First-principles data

InSbGeTe4, Cd dopant on an In site (CdIn) in a sheet, substituted fraction x = 1/4 by HSE06 hybrid DFT => calculated widest gap near the Fermi level 0.684 eV, calculated gap between filled and empty levels 0.000 eV, largest spin moment on one atom 0.056 μB
Ga16P2GeAs11Sb2 (P1) by r2SCAN meta-GGA => calculated widest gap near the Fermi level 0.535 eV, calculated gap between filled and empty levels 0.000 eV
InSe2, neutral Se antisite on the In site (SeIn) in a sheet, simulation box of 24 atoms by DFT (PBEsol) => calculated widest gap near the Fermi level 0.550 eV, calculated gap between filled and empty levels 0.000 eV
Na3GaF6 (R-3), Zn dopant on a Ga site (ZnGa), substituted fraction x = 1/4 by DFT (PBEsol) => calculated widest gap near the Fermi level 5.439 eV, calculated gap between filled and empty levels 0.000 eV
K4MnBr6 (R-3c), neutral Mn vacancy, 44-atom cell by PBE0 => calculated widest gap near the Fermi level 2.512 eV, net spin moment of the cell 13 μB, largest spin moment on one atom 4.572 μB
MgPb3Se2Te2 (R3m), Sb dopant on a Se site (SbSe) (next to 3 Mg and 3 Pb), substituted fraction x = 1/8 by HSE06 hybrid DFT => calculated widest gap near the Fermi level 0.746 eV, calculated gap between filled and empty levels 0.000 eV
Sr4Hf3ZrO12 (P-1) by HSE06 hybrid DFT => calculated widest gap near the Fermi level 5.672 eV, calculated gap between filled and empty levels 5.672 eV
enargite Cu3AsS4, Ir dopant on an As site (IrAs), substituted fraction x = 1/4 by r2SCAN+SOC => calculated widest gap near the Fermi level 0.275 eV, calculated gap between filled and empty levels 0.275 eV; vs lab value: undoped Cu3AsS4 (enargite, Pmn21): band gap 1.28 eV
Rb2MnHgCl6 (R-3), neutral Cl vacancy (VCl), simulation box of 30 atoms by DFT (PBEsol) (remark: not the ground state) => calculated widest gap near the Fermi level 0.454 eV, calculated gap between filled and empty levels 0.142 eV
Zn3Se2Te (C222), neutral Se vacancy (VSe) (site 1 of 3), simulation box of 24 atoms by HSE06 hybrid DFT => calculated widest gap near the Fermi level 2.160 eV, calculated gap between filled and empty levels 2.160 eV
La2HfO5 (C2/c), neutral O vacancy (VO) (site 3 of 3), simulation box of 48 atoms by vdW-DF-cx => calculated widest gap near the Fermi level 2.581 eV, calculated gap between filled and empty levels 0.792 eV
corundum-type In2O3 (R-3c) by DSH => calculated widest gap near the Fermi level 3.720 eV, calculated gap between filled and empty levels 3.720 eV; vs lab value: optical gap 3.7 eV (corundum (α))